Computed values

Compound, Space group, System, Functional, Remark, Result
Cr₄Ru, -, "(100) thin film, around 10 Å thick, {210} surface in the parent cubic setting, substitutional W on the outermost Cr sites", DFT-PBEsol, -, mean density of states in a window of roughly ±0.2 eV centred on EF 1.060 states/eV per atom
Zr2Ru3NiSi2Ge, Amm2, -, LAK, doubtful: it includes the strain energy of another functional's geometry, "E_mix (ref. Zr₂Ru₃NiSi₃ and Zr₂Ru₃NiGe₃, both Amm2) 23.75 meV per atom"
Nb₂PdS₄, "P-1, #2", -, GFN1-xTB (tight binding), -, atomic volume 16.7 A^3/atom
Mg₂AgGaSe₄(100) surface, "I-42m, #121", 8.9 Å thick film, DFT-r2SCAN, -, surface energy σ 0.77 J/m^2
Sc3Ir2Zn, P4/mmm, "neutral Ir-on-Zn antisite, 24-atom cell, from the pure elements", DFT-PBEsol, -, formation enthalpy -1.06 eV
ScTiCu₄InGa, "P4/mmm, #123", -, EV93, -, mean density of states in a window of roughly ±0.4 eV centred on EF 0.640 states/eV per atom
In3AlAs4, P3m1, "(11-20) surface, 10.5 Å film", DFT-PBEsol, -, ionisation energy 5.10 eV
Hf₄SnSe₉Te, "Cm, #8", "free-standing 2D crystal, 2 ML", HSE06+D3, -, ionisation energy 5.81 eV
Co2NiAl4, R3m, "(11-20) surface, 6.8 Å film", AM05, -, mean density of states in a window of roughly ±0.2 eV centred on EF 0.880 states/eV per atom; spin polarisation near the Fermi level -32.82 %; largest local spin magnetic moment μ_spin 1.240 μ_B
orthorhombic perovskite scandium aluminate, -, "molybdenum substituting for aluminum (Mo_Al), 1-in-8 replacement", DFT (LDA), -, total magnetic moment per cell 3.001 μ_B; largest local spin magnetic moment μ_spin 2.149 μ_B
Ca₂BiS, "R-3m, #166", "oxygen substituting for sulfur (O_S), 1-in-7 replacement", DFT-PBEsol, -, substitution energy E_sub -1.14 eV
PtNi₂CuAl₄, "P4mm, #99", -, DFT-HSE06, -, mean density of states in a window of roughly ±0.2 eV centred on EF 0.247 states/eV per atom
MgHN(110) surface, "Ama2, #40", 7.0 Å thick film, HISS, doubtful: it includes the strain energy of another functional's geometry, surface energy σ 1.06 J/m^2
HfZr₂NbN₄(110) surface, "P4/mmm, #123", 6.7 Å thick film, DFT-HSE06, doubtful: it includes the strain energy of another functional's geometry, surface energy σ 1.51 J/m^2
V₂CrS₆, "C2/m, #12", -, DFT (LDA), -, net magnetization 0.17 μB per atom
InGa₅P₃As₃, "Pmm2, #25", "germanium substituting for arsenic (Ge_As) (site 1 of 2), 1-in-6 replacement", r2SCAN+D3(BJ)-ATM, -, substitution energy E_sub 1.52 eV
MgLaCu₂Ga₂(10-10) surface, "P-3m1, #164", 11.0 Å thick film, DFT-PBEsol, -, mean density of states in a window of roughly ±0.2 eV centred on EF 0.660 states/eV per atom
Ta₈Nb₂C₅, "P-1, #2", "titanium substituting for tantalum (Ti_Ta) (site 1 of 4), 1-in-16 replacement", HISS, -, mean density of states in a window of roughly ±0.4 eV centred on EF 0.181 states/eV per atom
cubic magnesium peroxide, -, "gallium substituting for magnesium (Ga_Mg), 1-in-16 replacement", DFT-PBEsol, -, substitution energy E_sub 3.79 eV
ZrVRh6, P4/mmm, "Mo substituting for V, 1 in 4", DFT-r2SCAN, -, mean density of states in a window of roughly ±0.4 eV centred on EF 0.685 states/eV per atom
trirutile Ta₂VO₆, -, "gallium substituting for vanadium (Ga_V), 1-in-4 replacement", r2SCAN+D3(BJ)-ATM, not the ground state; doubtful: it includes the strain energy of another functional's geometry, substitution energy E_sub 2.50 eV
Ti₄Rh₅Al(110) surface, "P4/mmm, #123", 8.2 Å thick film, BEEF-vdW, -, work function Φ 4.41 eV
Y3PtAl3Si2, P-62m, "neutral Y interstitial, 27-atom cell", r2SCAN+SOC, -, mean density of states in a window of roughly ±0.4 eV centred on EF 0.384 states/eV per atom
PtPd₁₂In₃, "P4/mmm, #123", "neutral vacancy on the indium sublattice (V_In) (site 2 of 2), supercell size: 32 atoms, reference: pure elements", DFT-PBEsol, -, formation enthalpy 3.63 eV